First-principles data

Formula & Space group & Case & Functional & Remark & Result \\
\hline
hydroxylated wurtzite ZnO(0001) with 5.6 bridging OH/nm² & - & reaction O-ZnEt* + O → O-Zn(CH2CH2)* + OH (hydrogen abstraction by a radical; following O-H* + ZnEt2 → O-ZnEt* + C2H6; the grafted Zn is bonded to one O and one OH of the surface), in-plane supercell area 1.08 nm² & HSE06-D3(BJ)//r2SCAN+rVV10 & not checked against measurements; charge probably enters the slab's conduction band, so it's sensitive to the k-mesh and method; its electronic state is in doubt; the polar slab has an unscreened field & reaction energy ΔE, separated reactants → separated products -0.27 eV; E$_{rxn}$ at the most stable site found (separated products vs. separated reactants) -0.38 eV \\
bare Mo(110) surface & - & bis(ethylbenzene)molybdenum adsorbed, in-plane cell area 1.12 nm² & transition-state theory on rev-vdW-DF2//r2SCAN+rVV10 & this method missed its lab check on desorption; a structure isn't fully relaxed; crowded by its periodic images; the adsorbed molecule has a nearly broken bond & Arrhenius parameter E$_{a}$ of molecular desorption at 250 °C 3.74 eV; log10 of the molecular desorption rate constant in s⁻¹ at 150 °C -24.6; log10 of the molecular desorption rate constant in s⁻¹ at 250 °C -16.1; log10 of the molecular desorption rate constant in s⁻¹ at 350 °C -10.3; log10 of the molecular desorption rate constant in s⁻¹ at 450 °C -6.2 \\
electron-induced loss of a singly charged fluorine cation from gas-phase CH$_{3}$F leaving neutral CH$_{3}$ and 2 free electrons & - & - & B2GP-PLYP-D3(BJ)//ωB97X-D3(BJ) & this method's mean absolute error is over its lab check's limit & thermodynamic threshold energy at 0 K 21.98 eV \\
amorphous Al2O3 between W(110) electrodes & - & O atom (bonded to 1 Al at 1.77 Å and 1 W at 1.89 Å with an angle of 150°; 2.3 Å into the amorphous Al2O3 from the electrode's outer plane) in a stack & r2SCAN ΔSCF & atoms' shifts narrowly missed their lab check; one small model of the interface; the stack has a lower, rebuilt form; the oxide's binding energies are probably too high & XPS binding energy of O 1s with respect to the Fermi level, calibrated to a single experimental line 530.64 eV \\
(NH$_{2}$ + H)/Si(100)-(2×1) (one pair per dimer, all NH$_{2}$ on one side of the row) & - & Hf atom (bonded to 4 Cl, and to 2 N of the surface) of intact adsorbed HfCl4, surface coverage 0.85 nm⁻² & r2SCAN ΔSCF on r2SCAN+rVV10 geometries & not checked against measurements; less sure, as electrons probably drifted into a level that the hole pulls down; less sure for a transition metal in a compound & E$_{B}$(Hf 4f7/2) − E$_{B}$(Hf 4f7/2 of Hf bonded to 4 Cl in gas-phase HfCl$_{4}$) -3.05 eV; electronic relaxation part of the hafnium 4f7/2 XPS shift, referenced to Hf attached to 4 Cl in HfCl$_{4}$ vapour -1.48 eV \\
reaction Rh(MeCp)(chd)* + O* → Rh(cyclo[CH2CHCHCHCHCH])(MeCp)* + OH* on Rh(211) & - & chd: 1,3-cyclohexadiene & harmonic transition-state theory on r2SCAN+rVV10//rev-vdW-DF2 & the same calculation in rev-vdW-DF2 missed its lab check on barriers; a bond is so stretched that an adsorbate may be little more than its pieces; the slab's lower magnetic state isn't used & 300 °C reverse rate constant per site at unit coverages, log10(k/s⁻¹) -18.4 \\
hydroxylated m-ZrO$_{2}$(-111) with 4.5 bridging OH/nm² & - & (cyclopentadienyl)trimethoxohafnium adsorbed, in-plane cell area 1.33 nm² & transition-state theory on rev-vdW-DF2//r2SCAN+rVV10 & not checked against measurements; includes a rearrangement of the surface & Arrhenius parameter E$_{a}$ of molecular desorption at 250 °C 2.87 eV; log10 of the molecular desorption rate constant in s⁻¹ at 150 °C -10.3; log10 of the molecular desorption rate constant in s⁻¹ at 250 °C -3.8; log10 of the molecular desorption rate constant in s⁻¹ at 350 °C 0.7; log10 of the molecular desorption rate constant in s⁻¹ at 450 °C 3.8 \\
CH$_{2}$CC adsorbed on δ-Ni$_{2}$Si(100) (b < a < c setting) with Ni termination & - & - & rev-vdW-DF2 & this method missed its lab check & E$_{f}$ (vs. CH$_{4}$(g), H$_{2}$(g)) 4.29 eV \\
V_O with added H near the a-HfO$_{2}$/a-InGaZnO$_{4}$ interface & - & 1.0 Å from interface 1 on the amorphous InGaZnO$_{4}$ side & r²SCAN & one site in one model; the passivant doesn't stay bonded at the defect; includes a wider rearrangement of the stack; its depth differs with its charge; not checked against measurements & H binding energy at fixed charge state q = +1 (free-atom reference, positive = bound) 3.71 eV \\
substitutional Sb at the Co site 0.1 Å below the Co/Si-terminated CoSi(100) surface & - & relaxed Sb position: off-site & rev-vdW-DF2 & this method missed its lab check on pure metals; the clean slab may be magnetic; metastable, as the impurity lies lower away from the site & incorporation energy of Sb in place of Co (Sb supplied by gaseous SbH$_{3}$ minus 3/2 H$_{2}$, removed atom added to the ferromagnetic Co crystal) -1.12 eV \\
bare silicon (001) wafer surface, 2×1 reconstructed & - & reaction Si2H6(g) → Si2H5* + H* (dissociative adsorption; Si2H5 goes to the P atom and H to the Si atom) at the two atoms of one dimer (bare Si and bare P), in-plane supercell area 2.36 nm² & transition-state theory on HSE06-D3(BJ)//r2SCAN+rVV10 & r2SCAN+rVV10 missed its lab check on barriers; its electronic state is in doubt & log10 of the rate coefficient in s⁻¹ for crossing the barrier out of the adsorbed state at 800 °C 9.1; log10 of the rate coefficient in s⁻¹ for crossing the barrier out of the adsorbed state at 1000 °C 9.5 \\
anatase TiO2 & I41/amd & N on O's site next to interstitial H, charge +1, spin 1/2, about Cs symmetry, nucleus: H with 1 N at 1.03 Å, part of the defect, 1.03 Å from the atom with the most spin & HSE06 & this charge is never the stable one & A$_{iso}$(¹H) -52.0 MHz; axial component b of the ¹H hyperfine tensor (with A∥ = a + 2b) 26.3 MHz; net unpaired spin inside the atomic Voronoi polyhedron 0.052 electrons; local s-channel spin population (PAW-sphere projection) -0.013 electrons; PAW-sphere p spin population of the atom 0.007 electrons \\
reaction NiCp(NO)(g) + 2 SiH3N(CH3)2(g) → NiSi2(s) + 2 CH3NCH2(g) + 2 C2H2(g) + CO(g) + 9/2 H2(g) + 1/2 N2(g) & - & - & optB88-vdW//rev-vdW-DF2 & this method missed its lab check, putting depositions too far uphill & E$_{elec}$(products) − E$_{elec}$(reactants) 4.96 eV; ΔG$_{rxn}$ (200 °C, each gas at 1 bar) -0.39 eV; ΔG$_{rxn}$ (300 °C, each gas at 1 bar) -1.34 eV; ΔG$_{rxn}$ (400 °C, each gas at 1 bar) -2.30 eV \\
substitutional nitrogen impurity (N_O) in amorphous In-Ga-Zn-O of composition In:Ga:Zn = 1:4:1 & - & - & HSE06 & a learned potential made the glass; not checked against measurements, and a related check on crystals missed; a single hole may be bound too weakly & σ of ε(+1/0) over sites 0.39 eV; σ of ε(0/-1) over sites 0.42 eV; standard deviation over sites of the (+1/0) transition level above the valence band maximum 0.35 eV; standard deviation over sites of the (0/-1) transition level above the valence band maximum 0.37 eV \\
hydroxylated α-cristobalite SiO$_{2}$(101) with 4.9 single silanols per nm² & - & etch step (*NH)2(*O)SiF + HF(g) + HF(g) → (*NH)(*O)SiF2···*NH2 + HF(g) (HF adding across the Si-N back bond, with a second HF as the proton's relay; NH in place of two of the site's O neighbours), 1.63 nm² slab cell & HSE06-D3(BJ)//r2SCAN+rVV10 & r2SCAN+rVV10 missed its lab check on barriers; a better way to the gas may need less; a higher saddle may lie on the way; the saddle covers only a later part of the step & effective activation energy E$_{a}$,eff (largest uphill climb from any state to a later one, desorption included) 0.70 eV \\
dissociation of adsorbed AlH$_{3}$Cl into adsorbed AlH$_{2}$Cl and H on the Al/Ni-terminated NiAl(110) surface & - & - & r2SCAN+rVV10//rev-vdW-DF2 & this method puts whole depositions too far uphill & Δ$_{r}$E for separately adsorbed species -0.14 eV \\
isolated system of one neutral calcium atom and one neutral niobium atom & - & lowest-energy state found, with respect to the isolated atoms & scalar-relativistic Hartree-Fock & not checked against measurements & pair potential V(r) at r = 0.25 Å 8735.9 eV; pair potential V(r) at r = 0.3 Å 5779.6 eV; pair potential V(r) at r = 0.35 Å 4010.5 eV; pair potential V(r) at r = 0.4 Å 2767.6 eV; pair potential V(r) at r = 0.45 Å 1977.8 eV; pair potential V(r) at r = 0.5 Å 1461.8 eV \\
the gas-phase dissociative ionization e⁻ + Hf(OMe)4(NCMe) → Hf(OMe)3(NCMe) + OCH3⁺ (rearranged) + 2 e⁻ & - & NCMe: acetonitrile & PBE0-D3(BJ)//ωB97X-D3(BJ) & not checked against measurements & thermodynamic threshold energy at 0 K 11.31 eV \\
amorphous indium gallium zinc oxide with an atomic ratio of In:Ga:Zn = 2:2:1 & - & O atom (bonded to 3 In and 1 Ga at 1.89 to 2.36 Å), defect-free quenched configuration #3 & r²SCAN & such values missed their lab check; a learned potential made the glass & C_Q (e²qQ/h) of ¹⁷O 4.57 MHz; electric-field-gradient (EFG) asymmetry η 0.20 \\
monoclinic HfO$_{2}$ & - & vacancy-vacancy pair (VO–VO), defect charge -3, S = 1/2, O positions (4 × Hf, d$_{avg}$ = 2.20 Å) and (4 × Hf, d$_{avg}$ = 2.20 Å), approx. point symmetry -1 (C$_{i}$) & HSE06 & - & N↑ − N↓ summed over all Hf atoms 0.75 electrons; N↑ − N↓ summed over all O atoms 0.25 electrons \\
F_O at the 180° domain wall parallel to (100) in the tetragonal phase of PbTiO$_{3}$ & - & a and b fixed to the SrTiO$_{3}$ lattice, q = +1, defect site (0.5, 0.5, 0) in the paraelectric reference cell, 65 Å² of wall per defect, wall kept planar as it moves & HSE06 on r2SCAN+rVV10 geometries & not checked against measurements; may not be converged with the cell's length & domain-wall propagation barrier in the absence of the defect, at equal wall area 0.402 eV \\
Ge(100)-2×1 with the dangling bond of every dimer atom saturated by one Br & - & etch step (*Ge)GeBr3 → *GeBr + GeBr2(g) (GeBr2 leaving; once the site has reacted with 2 Br2), A$_{cell}$ = 1.28 nm² & r2SCAN+rVV10 & this method missed its lab check on barriers; includes the strain of a crowded layer; may include the relief of strain in an etched pit; other bonds change too & reverse activation barrier with respect to the adsorbed final state 0.91 eV \\
one added water molecule (whole or as two hydroxyls) in amorphous In-Zn oxide (In:Zn = 1:1) & - & at a site beside a void where it rests at charge 0 as two hydroxyls, with O bonded to Zn at 1.91 Å, Zn at 2.03 Å, In at 2.34 Å, and O bonded to Zn at 1.97 Å, In at 2.23 Å, Zn at 2.29 Å & HSE06 (relaxed in HSE06) & a learned potential made the glass; not checked against measurements, and a related check on crystals missed; one site in one model & total energy of the two-hydroxyl configuration minus that of the molecular configuration -0.55 eV \\
alpha-Al$_{2}$O$_{3}$ & R-3c & N-C pair (NO–CO), charge +3, C1 symmetry, local vibrational mode: the highest of 2, shared by the defect's C and N & HSE06 at r2SCAN's lattice & its lab check passed, but had no case like this & harmonic vibrational wavenumber 1537 cm-1 \\